When RhMo2Nb2Ta (space group I4mm, tetragonal) (at 8 GPa) is calculated with N12, the average DOS within approximately ±0.4 eV of the Fermi level is 0.695 states/eV per atom.

When SnAl3Ca2Ge4 (space group Cm, monoclinic) is calculated with r2SCAN, the average DOS within approximately ±0.4 eV of the Fermi level is 0.202 states/eV per atom and the maximum zone-centre vibrational frequency of the computational cell is 315.9 cm^-1.

We ran PBEsol on WP (tungsten phosphide) (space group P-6m2, hexagonal) and found that its average DOS within approximately ±0.4 eV of the Fermi level is 0.388 states/eV per atom, its Voigt–Reuss–Hill shear modulus is 151.1 GPa, its aggregate Young's modulus Y (VRH) is 379.5 GPa, its elastic tensor component C11 is 392.0 GPa, its elastic tensor component C12 is 146.7 GPa and its elastic tensor component C13 is 188.8 GPa.

We ran HSE06 on CuO (cupric oxide) (space group P3m1, trigonal) (remark: doubtful: a missing or small moment may come from starting with too little spin, or none) and found that its average DOS within approximately ±0.4 eV of the Fermi level is 0.751 states/eV per atom.

We ran PBEsol on In3Zn2AlPt3Ba3 (space group Cm, monoclinic) and found that its average DOS within approximately ±0.4 eV of the Fermi level is 0.577 states/eV per atom, its Voigt–Reuss–Hill shear modulus is 21.17 GPa, its aggregate Young's modulus Y (VRH) is 56.50 GPa, its maximum zone-centre vibrational frequency of the computational cell is 318.3 cm^-1, its Poisson's ratio (Voigt–Reuss–Hill average) is 0.334 and its polycrystalline longitudinal sound velocity is 3.254 km/s.

When SnNi2Cu (space group P4/mmm, tetragonal) is calculated with r2SCAN, the average DOS within approximately ±0.4 eV of the Fermi level is 0.489 states/eV per atom and the maximum zone-centre vibrational frequency of the computational cell is 257.7 cm^-1.

We ran LDA on PtSnZr2Se4Te4 (space group Cm, monoclinic) and found that its average DOS within approximately ±0.4 eV of the Fermi level is 0.242 states/eV per atom.

When RhLa (space group P21/m, monoclinic) is calculated with PBEsol, the average DOS within approximately ±0.4 eV of the Fermi level is 0.511 states/eV per atom.

We ran HSE06 on TaPSe (space group Immm, orthorhombic) and found that its average DOS within approximately ±0.4 eV of the Fermi level is 0.262 states/eV per atom.

When MoNb3Hf2 (space group Cmmm, orthorhombic) is calculated with PBEsol, the average DOS within approximately ±0.4 eV of the Fermi level is 1.159 states/eV per atom, the Voigt–Reuss–Hill shear modulus is 49.05 GPa, the aggregate Young's modulus Y (VRH) is 133.1 GPa, the maximum zone-centre vibrational frequency of the computational cell is 207.8 cm^-1, the ΔE_mix vs. Cmmm Hf5Mo and Cmmm Nb5Mo is 44.07 meV atom⁻¹ and the Poisson's ratio (Voigt–Reuss–Hill average) is 0.357.

We ran LDA on NaTe (space group P63/mmc, hexagonal) and found that its average DOS within approximately ±0.4 eV of the Fermi level is 0.401 states/eV per atom.

When YLaSb (space group P4/nmm, tetragonal) is calculated with r2SCAN, the average DOS within approximately ±0.4 eV of the Fermi level is 0.907 states/eV per atom and the maximum zone-centre vibrational frequency of the computational cell is 182.2 cm^-1.

When Sc2Ba2AsP (space group Imma, orthorhombic) is calculated with HSE03, the average DOS within approximately ±0.4 eV of the Fermi level is 0.722 states/eV per atom.

When AlMo6Ge (space group Pm-3, cubic) is calculated with sX-LDA, the average DOS within approximately ±0.4 eV of the Fermi level is 0.446 states/eV per atom.

We ran optB88-vdW on Zr2CN (space group P3m1, trigonal) (fixed Ti2CN cell) and found that its average DOS within approximately ±0.4 eV of the Fermi level is 0.208 states/eV per atom.

When Al2Pd3NiMg2 (space group I4mm, tetragonal) is calculated with PBEsol, the average DOS within approximately ±0.4 eV of the Fermi level is 0.402 states/eV per atom, the Voigt–Reuss–Hill shear modulus is 42.28 GPa, the aggregate Young's modulus Y (VRH) is 113.9 GPa, the maximum zone-centre vibrational frequency of the computational cell is 325.4 cm^-1, the ΔE_mix vs. P4/mmm MgNi2Al and P4/mmm MgPd2Al is 11.27 meV atom⁻¹ and the Poisson's ratio (Voigt–Reuss–Hill average) is 0.347.

We ran BEEF-vdW on Sc2C (discandium carbide) (space group R-3m, rhombohedral) and found that its average DOS within approximately ±0.4 eV of the Fermi level is 0.742 states/eV per atom.

When WC-type molybdenum phosphide is calculated with PBEsol, the average DOS within approximately ±0.4 eV of the Fermi level is 0.402 states/eV per atom, the Voigt–Reuss–Hill shear modulus is 145.0 GPa, the aggregate Young's modulus Y (VRH) is 361.6 GPa, the elastic tensor component C11 is 365.1 GPa, the elastic tensor component C12 is 133.6 GPa and the elastic tensor component C13 is 167.0 GPa.

When Ti2NbCoIr2Al6 (space group Amm2) is calculated with r2SCAN, the average DOS within approximately ±0.4 eV of the Fermi level is 0.471 states/eV per atom, the maximum zone-centre vibrational frequency of the computational cell is 387.6 cm^-1 and the ΔE_mix vs. Cmmm Ti3CoIr2Al6 and Cmmm Nb3CoIr2Al6 is -12.34 meV atom⁻¹.

When NbTaCa4As6 (space group C2, monoclinic) is calculated with HSE06, the average DOS within approximately ±0.4 eV of the Fermi level is 0.109 states/eV per atom.

When TiHf5S6 (space group P-62m, hexagonal) ((0001) plane strained biaxially by +2%, remaining dimensions unchanged) is calculated with LDA, the average DOS within approximately ±0.4 eV of the Fermi level is 0.173 states/eV per atom, the strain-induced change in total energy is 13.69 meV atom⁻¹ and the ⟨σ∥⟩ (tension positive) is 6.778 GPa.

We ran r2SCAN+rVV10 on AgCoLaSi2 (space group F222, orthorhombic) and found that its average DOS within approximately ±0.4 eV of the Fermi level is 0.342 states/eV per atom, its degree of spin polarisation around EF is -9.24 %, its maximum spin magnetic moment on a single atom is 1.679 Bohr magnetons and its ΔE_mix vs. I4/mmm LaAg2Si2 and I4/mmm LaCo2Si2 is 90.07 meV atom⁻¹.

When V5Cr3 (space group R32) is calculated with LDA, the average DOS within approximately ±0.4 eV of the Fermi level is 1.232 states/eV per atom.

We ran HSE06 on NaKN2Cl (space group C2/m, monoclinic) and found that its average DOS within approximately ±0.4 eV of the Fermi level is 0.310 states/eV per atom and its ΔE_mix vs. C2/m K2N2Cl and C2/m Na2N2Cl is 18.31 meV atom⁻¹.